Calculated properties

r2SCAN gives BeO (P63mc) (hexagonal wurtzite) a Bader atomic charge on Be, site with 4 O neighbours of 1.73 e and a Bader atomic charge on O, site with 4 Be neighbours of -1.73 e.
r2SCAN gives lithium interstitial at the P-core 90-degree Shockley partial in GaP (F-43m) (Burgers vector 1/6⟨112⟩, line along ⟨110⟩, glide plane (111), core structure: glide set, with the double-period reconstruction, one defect per 15.4 Å of line) (remark: not checked against measurements; includes the potential of a charged line, which depends on the cell) an ε(+1/-1) − E_VBM,bulk at the core of 0.66 eV, an ε(-1/-2) − E_VBM,bulk at the core of 0.82 eV and an ε(-2/-3) − E_VBM,bulk at the core of 1.08 eV.
transition-state theory on r2SCAN+rVV10 with PBEsol's prefactor gives an isolated Mo atom adsorbed on Rh(111) covered by two pseudomorphic Co overlayers (remark: not checked against measurements; it's partly embedded in the top layer; functionals disagree on its spin; the added element's arrangement is assumed) a hopping rate per path in the easiest direction at 25 °C of 2500 s⁻¹, a hopping rate per path in the easiest direction at 100 °C of 180000 s⁻¹, a hopping rate per path in the easiest direction at 250 °C of 2.3e+07 s⁻¹ and a hopping rate per path in the easiest direction at 400 °C of 3.4e+08 s⁻¹.
PBEsol on rescaled r2SCAN geometries gives a free-standing 0.35 nm thick (111) film of AuAl2 (Fm-3m) (3 atomic layers, both faces Al-terminated and cut 0.87 Å above the next Au layer) (remark: not checked against measurements) an excess energy with respect to bulk at 0 K of 0.652 eV atom⁻¹ and a surface excess energy based on nominal area at 0 K of 1.01 J/m^2.
HSE06-D3(BJ)//r2SCAN+rVV10 gives the reaction GeCl2(g) → GeCl2* (addition to dangling bonds; the Ge atom bridges the two sites) at the two atoms of one dimer (bare Ge and bare Ge) on otherwise Cl-covered Ge(001)-2×1 (2.56 nm² cell) (remark: not checked against measurements; one of the step's bonds has already formed) a precursor-state adsorption energy before reaction (negative = bound) of -0.78 eV.
HISS gives a Ba–H defect pair (Ba_Hf–H_i) in monoclinic HfO2 (total magnetic moment 1 μB for q = -2 and 0 μB for q = -3) (remark: one charge is never the lowest (negative U)) a generalised configuration coordinate offset ΔQ between the -2 and -3 charge states of 5.61 amu^½ Å and a largest atomic displacement between the -2 and -3 charge states of 0.66 Å.
r2SCAN with a full core hole gives an O atom (neighbours Zn at 1.85 Å (which has 3 O), Ga at 1.88 Å (4 O), Zn at 2.00 Å (4 O), Zn at 2.09 Å (4 O)) in InGaZnO4 in a low-density amorphous state at 5.24 g/cm³ (defect-free quenched model 5 in its rearranged, lower-energy state, convolved with a 1 eV broadening function, energy axis calibrated on the observed ZnO peak) (remark: such values missed their lab check; a learned potential made the glass) an O K-edge absorption threshold (taken at a cross-section of 0.25 Mb) of 532.78 eV, a normalized first moment of the O K-edge XAS spectrum over 528–548 eV of 539.02 eV, an O K-edge XAS peak position (1st of 2 peaks) of 536.2 eV and an energy of the 2nd of 2 peaks in the O K-edge XANES of 547.2 eV.
r2SCAN ΔSCF on r2SCAN+rVV10 geometries predicts that a surface W atom (bonded to H and 10 W, and to C and Ga of the adsorbate; 0.1 Å above the adsorbate-free surface's top heavy atom; one of 3 alike) beside intact adsorbed GaEt3 on pristine W(110) (at a coverage of 0.88/nm²) (remark: its lab check passed, but had no case like this; at best metastable, as a reacted form is lower) has a W 4f7/2 binding energy (referenced to the Fermi level, calibrated to one measured line) of 31.31 eV, a W 4f7/2 BE shift from the substrate signal of -0.08 eV, a W 4f7/2 core-level shift excluding final-state screening, relative to the same line of the substrate of 0.05 eV and a ΔBE_final(W 4f7/2) vs. substrate peak of -0.13 eV.
r2SCAN with HSE06 band edges predicts that interstitial Co in Zn2SnO4 (P4122) (chemical potentials referenced to the elemental phases) (remark: a lower state may be missing; the guest may have taken a host atom's site; not checked against measurements) has a defect formation energy with E_F halfway between the VBM and CBM of -0.31 eV and a thermodynamically stable charge state at E_F = E_VBM + E_g/2 of 3 e.
HSE06 predicts that an O vacancy in the interface region of SiO2 on relaxed Si0.25Ge0.75(001) (at a depth of 0.0 Å in amorphous SiO2 from interface 1, 2-fold coordinated by Si) (remark: one site in one model; one charge is only metastable; this method missed its lab check; includes rebonding) has a trap energy E_T − E_v in Si0.25Ge0.75 band-edge reference, vertical transition -1 → 0 of 0.14 eV, a Franck-Condon relaxation energy in charge state 0 after the vertical transition from -1 of 3.17 eV and a mass-weighted structural difference between the equilibrium geometries in charge states 0 and -1 of 8.8 amu^½ Å.
r2SCAN predicts that a Zn atom (bonded to 4 O at 1.91 to 2.14 Å) in amorphous oxide of Ga and Zn in the atomic ratio 1:5 (melt-quench model no. 3, without defects) (remark: such values missed their lab check; a learned potential made the glass) has a zinc-67 quadrupolar coupling C_Q of 44.3 MHz and an electric-field-gradient (EFG) asymmetry η of 0.36.
harmonic transition-state theory on r2SCAN+rVV10//rev-vdW-DF2 gives HCHO* dissociation to HCO* + H* on N(CH3)2/Mo(110) with 4.5 N(CH3)2 species/nm² (slab area 1.12 × 10⁻¹⁴ cm² per cell) (remark: the same calculation in rev-vdW-DF2 missed its lab check on clean surfaces' barriers; the layer rearranges into a higher form than its reference, and a lower one may exist; any barrier to entering the layer is left out) a common logarithm of the reaction probability per surface collision from the gas phase at 300 °C, layer blocking not included of 0.0.